When the complex formed by oxygen on the arsenic site and an interstitial hydrogen atom (O_As–H_i) in zinc blende gallium arsenide (net spin moment: 1 μB for charge +1, 0 μB for charge 0, metastable defect configuration for charge 0) is calculated with HSE06 + one-dimensional multiphonon theory (remark: one charge is never the lowest (negative U); it has rearranged away from the named sites; one vibration describes it poorly; other routes probably dominate; such values missed their lab check badly, and real capture can be far faster), the σn(T = 300 K) for direct multiphonon capture of an electron at a defect of charge +1 is 3.5e-17 cm², the σn(T = 150 K) for direct multiphonon capture of an electron at a defect of charge +1 is 4.7e-18 cm², the σn(T = 450 K) for direct multiphonon capture of an electron at a defect of charge +1 is 1.3e-16 cm², the direct multiphonon electron capture coefficient at 300 K for the defect in charge state +1 is 1.7e-09 cm³/s and the local Arrhenius activation energy of the electron-capture cross-section σn at about 300 K, trap charge +1 before capture is 0.08 eV. When the complex formed by phosphorus on the silicon site and phosphorus on the silicon site (PSi–PSi) in low quartz (silica) (total magnetization (μB): 0 for q = +2, 1 for q = +1) is calculated with HSE06 + one-dimensional multiphonon theory (remark: one charge is never the lowest (negative U); the pair isn't bound at some charges; one vibration describes it poorly; from an extrapolated curve; near or past the s-wave limit, so it only shows fast capture; such values missed their lab check badly, and real capture can be far faster), the σn(T = 300 K) for direct multiphonon capture of an electron at a defect of charge +2 is 3.8e-12 cm², the σn(T = 150 K) for direct multiphonon capture of an electron at a defect of charge +2 is 7.4e-12 cm², the σn(T = 450 K) for direct multiphonon capture of an electron at a defect of charge +2 is 2.5e-12 cm², the direct multiphonon electron capture coefficient at 300 K for the defect in charge state +2 is 6.3e-05 cm³/s and the local Arrhenius activation energy of the electron-capture cross-section σn at about 300 K, trap charge +2 before capture is -0.03 eV. We ran HISS + one-dimensional multiphonon theory with HSE06 coupling on Tc on Zn's site in zincite (ZnO) (net spin 2 μB at charge +3 and 1 μB at charge +2) (remark: the spin is unsure; the repulsion is overstated; such values missed their lab check badly, and real capture can be far faster) and found that its σp (direct multiphonon, 300 K, q = +2) is 8.2e-24 cm². When an antimony antisite on the gallium site (SbGa) in cubic gallium antimonide (total magnetization (μB): 0 for q = +2, 1 for q = +1) is calculated with HSE06 + one-dimensional multiphonon theory (remark: from an extrapolated curve; other routes probably dominate; such values missed their lab check badly, and real capture can be far faster), the σn(T = 300 K) for direct multiphonon capture of an electron at a defect of charge +2 is 4.9e-18 cm², the σn(T = 150 K) for direct multiphonon capture of an electron at a defect of charge +2 is 7.8e-20 cm², the σn(T = 450 K) for direct multiphonon capture of an electron at a defect of charge +2 is 5.2e-17 cm², the direct multiphonon electron capture coefficient at 300 K for the defect in charge state +2 is 3.1e-10 cm³/s and the local Arrhenius activation energy of the electron-capture cross-section σn at about 300 K, trap charge +2 before capture is 0.16 eV. We ran HSE06 + one-dimensional multiphonon theory on the complex formed by substitutional carbon and substitutional platinum (CSi–PtSi) in c-silicon (total magnetization (μB): 0 for q = 0, 1 for q = -1) (remark: from an extrapolated curve; such values missed their lab check badly, and real capture can be far faster) and found that its σn(T = 300 K) for direct multiphonon capture of an electron at a defect of charge 0 is 9.4e-16 cm², its σn(T = 150 K) for direct multiphonon capture of an electron at a defect of charge 0 is 1.1e-15 cm², its σn(T = 450 K) for direct multiphonon capture of an electron at a defect of charge 0 is 8e-16 cm², its direct multiphonon electron capture coefficient at 300 K for the defect in charge state 0 is 1.9e-08 cm³/s and its local Arrhenius activation energy of the electron-capture cross-section σn at about 300 K, trap charge 0 before capture is -0.01 eV. When tantalum on the zirconium site (TaZr) in m-zirconium dioxide (total magnetization (μB): 0 for q = +1, 1 for q = 0) is calculated with HSE06 + one-dimensional multiphonon theory (remark: from an extrapolated curve; near or past the s-wave limit, so it only shows fast capture; such values missed their lab check badly, and real capture can be far faster), the σn(T = 300 K) for direct multiphonon capture of an electron at a defect of charge +1 is 5e-13 cm², the σn(T = 150 K) for direct multiphonon capture of an electron at a defect of charge +1 is 1.1e-12 cm², the σn(T = 450 K) for direct multiphonon capture of an electron at a defect of charge +1 is 3e-13 cm², the direct multiphonon electron capture coefficient at 300 K for the defect in charge state +1 is 3.3e-06 cm³/s and the local Arrhenius activation energy of the electron-capture cross-section σn at about 300 K, trap charge +1 before capture is -0.03 eV. When W on Al's site in wurtzite AlN in P63mc (net spin 1 μB at charge +2 and 2 μB at charge +1) is calculated with r2SCAN + one-dimensional multiphonon theory with HSE06 coupling (remark: from an extrapolated curve; other routes probably dominate; such values missed their lab check badly, and real capture can be far faster), the σp (direct multiphonon, 300 K, q = +1) is 3.8e-24 cm². We ran DD-r2SCAN + one-dimensional multiphonon theory with HSE06 coupling on Ti on La's site in hexagonal La2O3 in P-3m1 (net spin 0 μB at charge +1 and 1 μB at charge 0) (remark: the carrier changes its orbital on the way; from an extrapolated curve; such values missed their lab check badly, and real capture can be far faster) and found that its σn(T = 300 K) for direct multiphonon capture of an electron at a defect of charge +1 is 1.9e-14 cm². When tantalum on the indium site (TaIn) in cubic indium phosphide in F-43m (total magnetization (μB): 0 for q = +2, 1 for q = +1) is calculated with HISS + one-dimensional multiphonon theory with HSE06 coupling (remark: other routes probably dominate; such values missed their lab check badly, and real capture can be far faster), the σp (direct multiphonon, 300 K, q = +1) is 6.9e-22 cm². We ran DD-r2SCAN + one-dimensional multiphonon theory with HSE06 coupling on the complex formed by tantalum on the hafnium site and an interstitial hydrogen atom (Ta_Hf–H_i) in ordered Hf0.5Zr0.5O2 in Pc (net spin moment: 1 μB for charge -1, 0 μB for charge -2, metastable defect configuration for charge -1) (remark: a lower electronic state was found; such values missed their lab check badly, and real capture can be far faster) and found that its σn(T = 300 K) for direct multiphonon capture of an electron at a defect of charge -1 is 5.9e-16 cm². We ran HSE06 + one-dimensional multiphonon theory on the complex formed by tungsten on the hafnium site and an oxygen vacancy defect (WHf–VO) in monoclinic hafnia (O site in a shell of 3 Hf, mean radius 2.08 Å, charge states +3 and +2 with net moments of 1 μB and 2 μB respectively) (remark: the spin is unsure; the pair isn't bound at some charges; other routes probably dominate; such values missed their lab check badly, and real capture can be far faster) and found that its σn(T = 300 K) for direct multiphonon capture of an electron at a defect of charge +3 is 1.5e-20 cm², its σn(T = 150 K) for direct multiphonon capture of an electron at a defect of charge +3 is 2.9e-21 cm², its σn(T = 450 K) for direct multiphonon capture of an electron at a defect of charge +3 is 1.2e-19 cm², its direct multiphonon electron capture coefficient at 300 K for the defect in charge state +3 is 1.4e-13 cm³/s and its local Arrhenius activation energy of the electron-capture cross-section σn at about 300 K, trap charge +3 before capture is 0.11 eV. When an interstitial nickel atom (Ni_i) in α-aluminum oxide (total magnetization (μB): 2 for q = +2, 1 for q = +1) is calculated with r2SCAN + one-dimensional multiphonon theory with HSE06 coupling (remark: from an extrapolated curve; other routes probably dominate; depends on where the coupling is taken; such values missed their lab check badly, and real capture can be far faster), the σn(T = 300 K) for direct multiphonon capture of an electron at a defect of charge +2 is 6.9e-18 cm². We ran r2SCAN + one-dimensional multiphonon theory with HSE06 coupling on C on B's site in BN in F-43m (net spin 1 μB at charge 0 and 0 μB at charge -1) (remark: one charge is never the lowest (negative U); such values missed their lab check badly, and real capture can be far faster) and found that its σn(T = 300 K) for direct multiphonon capture of an electron at a defect of charge 0 is 6.5e-16 cm². When the complex formed by carbon on the silicon site and hafnium on the silicon site (CSi–HfSi) in β-silicon nitride (total magnetization (μB): 1 for q = -1, 0 for q = -2) is calculated with HISS + one-dimensional multiphonon theory with HSE06 coupling (remark: it has rearranged away from the named sites; the carrier changes its orbital on the way; one vibration describes it poorly; from an extrapolated curve; other routes probably dominate; such values missed their lab check badly, and real capture can be far faster), the σp (direct multiphonon, 300 K, q = -2) is 9.9e-15 cm². When the complex formed by lithium on the gallium site and an oxygen vacancy defect (LiGa–VO) in β-gallium(III) oxide (6 O around the Ga site (mean 2.00 Å) and 3 Ga around the O site (mean 1.87 Å), M = 1 μ_B for charge -1, 0 μ_B for charge -2, charge -1 in its metastable form) is calculated with HISS + one-dimensional multiphonon theory with HSE06 coupling (remark: one charge is never the lowest (negative U); such values missed their lab check badly, and real capture can be far faster), the σn(T = 300 K) for direct multiphonon capture of an electron at a defect of charge -1 is 1.4e-15 cm². We ran HSE06 + one-dimensional multiphonon theory on arsenic on the gallium site (AsGa) in cubic gallium phosphide (total magnetization (μB): 0 for q = 0, 1 for q = -1) (remark: the carrier changes its orbital on the way; from an extrapolated curve; such values missed their lab check badly, and real capture can be far faster) and found that its σn(T = 300 K) for direct multiphonon capture of an electron at a defect of charge 0 is 7.4e-16 cm², its σn(T = 150 K) for direct multiphonon capture of an electron at a defect of charge 0 is 8.9e-17 cm², its σn(T = 450 K) for direct multiphonon capture of an electron at a defect of charge 0 is 1.3e-15 cm², its direct multiphonon electron capture coefficient at 300 K for the defect in charge state 0 is 1.4e-08 cm³/s and its local Arrhenius activation energy of the electron-capture cross-section σn at about 300 K, trap charge 0 before capture is 0.05 eV.